Calculated properties

According to DFT-PBEsol, YSc2In3N6 [C2/m] (+1.5% biaxial strain in the (010) plane, other dimensions held) (remark: doubtful) has an effective mass of electrons of 0.20 m_0.

According to DFT-PBEsol, Li4NCl [R-3m] has an atomic volume of 12.3 A^3/atom.

According to DFT-PBEsol, TaNbN2 [P-6m2] has an E_f of -1.35 eV/atom.

At the TPSS level, NbV2Si6 [C222] (remark: doubtful: it includes the strain energy of another functional's geometry) shows an E_f of -0.55 eV/atom.

At the PBEsol+U level, ScCu2InO4 [C2/m] shows an effective mass of electrons of 0.47 m_0.

According to PBE0@PBE, defect chalcopyrite HgGa2Se4 (-1% biaxial strain in the (001) plane) has a theoretical band gap E_g of 2.46 eV. Experiment gives unstrained HgGa2Se4 (I-4) a band gap of 1.95 eV (single crystal, photoelectric measurements).

According to MACE-MPA-0 (machine-learned potential), TiNiSi4 [Amm2] (at 4 GPa) has an atomic volume of 12.7 A^3/atom.

According to DFT (LDA), TaMo3S8 [Imm2] (+4.5% biaxial strain in the (010) plane) has an average DOS within approximately ±0.4 eV of the Fermi level of 0.272 states/eV per atom, an E_strained − E_unstrained of 57.48 meV/atom and a mean in-plane normal stress in the tension-positive convention of 11.18 GPa.